FeTa2Se4 [C2/m] by r2SCAN -> Curie–Weiss temperature -152 K
cubic Rb2LaOsO6 [No. 225] by r2SCAN -> Curie–Weiss temperature 84 K
Sr2ZnRhO6 [R-3] by r2SCAN -> Curie–Weiss temperature -182 K
orthorhombic LiEuBi [No. 62] by r²SCAN+U -> Curie–Weiss temperature -15 K
monoclinic VTeS2 [No. 10] by r2SCAN -> Curie–Weiss temperature 151 K
EuNi2P2 [I4/mmm] by r²SCAN+U -> Curie–Weiss temperature -30 K [experiment: Curie-Weiss temperature = -124 K]
cubic Fe2VGa [No. 225] by r2SCAN -> Curie–Weiss temperature -108 K
rhombohedral V3Ru3Si2 [No. 160] by r2SCAN -> Curie–Weiss temperature 234 K, stiffness constant D in the magnon dispersion E = Dq² 864 meV Å², exchange stiffness 3.5 pJ/m
tetragonal Ba6Fe25S27 [No. 115] by r2SCAN -> Curie–Weiss temperature -164 K, exchange stiffness 2.9 pJ/m
tetragonal Ti3PdIn2 [No. 123] by r2SCAN -> Curie–Weiss temperature 199 K, max. magnon speed 33 km/s
cubic Sr2MgPtO6 [No. 225] by r2SCAN (remark: With all its spins parallel, the crystal lies 15 meV per spin above this order in r2SCAN, which is far more than in the model. So its spins don't follow the model, and none of these values can be relied on) -> Curie–Weiss temperature 40 K
tetragonal Y2FeCuC [No. 123] by r2SCAN -> Curie–Weiss temperature 163 K
tetragonal VNiPt2 [No. 139] by r2SCAN -> Curie–Weiss temperature 93 K
tetragonal CrFeAl [No. 107] by r2SCAN (remark: The state that began with all its spins parallel has moments of quite other sizes, and lies 131 meV per spin above this order in r2SCAN, which is far less than in the model. So its spins don't follow the model, and none of these values can be relied on) -> Curie–Weiss temperature -2340 K
cubic CaCu6O8 [No. 225] by r2SCAN -> Curie–Weiss temperature 35 K
orthorhombic MnAl6 by r2SCAN -> Curie–Weiss temperature -586 K
monoclinic VP4 [No. 12] by r2SCAN (remark: With all its spins parallel, the crystal lies 14 meV per spin above this order in r2SCAN, which is far less than in the model. So its spins don't follow the model, and none of these values can be relied on) -> Curie–Weiss temperature 9.3 K
cubic V3AuN [No. 221] by r2SCAN -> Curie–Weiss temperature -265 K
monoclinic Hf2FeP [No. 11] by r2SCAN -> Curie–Weiss temperature 214 K
tetragonal VRuRhGe [No. 119] by r2SCAN -> Curie–Weiss temperature 24 K
Sr6NiRu2O12 [C2/m] by r2SCAN -> Curie–Weiss temperature -43 K
CaEuH2Br2 [P4mm] by r²SCAN+U -> Curie–Weiss temperature -0.012 K
monoclinic La5Tc2O12 [No. 12] by r2SCAN -> Curie–Weiss temperature -204 K, max. magnon speed 46 km/s
tetragonal NiRhTaO6 [No. 102] by r2SCAN -> Curie–Weiss temperature 16 K